Computed values

| Compound | System | Method | Remark | ¹⁷O C_Q [MHz] |
|---|---|---|---|---|
| non-crystalline InGaZnO₄ | O atom (bonded to 2 In and 1 Ga; 2.77 Å from the defect) at an O vacancy (charge +2; the missing O was bonded to 2 In and 1 Ga; nearest metals In at 2.3 Å, In at 2.5 Å, Ga at 3.0 Å, In at 3.2 Å and Ga at 3.4 Å) | LAK on r²SCAN geometries | such values missed their lab check; a learned potential made the glass | 4.76 |